First-principles data

| Crystal | System | Method | Remark | Q_Bader of Ru (ground state) [e] | Bader charge on core-ionised Ru, counting the hole's positive charge [e] |
|---|---|---|---|---|---|
| pristine RuAl(110) | surface Ru atom (bonded to 6 Al and 4 Ru, and to I of the adsorbate; 0.1 Å above the adsorbate-free surface's top heavy atom; one of 2 alike) beside intact adsorbed SiH2I2, adsorbate coverage of 1.00 per nm² | r²SCAN on r²SCAN+rVV10 geometries | at best metastable, as a reacted form is lower | -1.70 | -1.54 |
| clean Ru(0001) | surface Ru atom (bonded to 9 Ru, and to S of the adsorbate; 0.1 Å above the adsorbate-free surface's top heavy atom; one of 2 alike) beside intact adsorbed EtSH, adsorbate coverage of 0.99 per nm² | r²SCAN on r²SCAN+rVV10 geometries | at best metastable, as a reacted form is lower | 0.01 | -0.27 |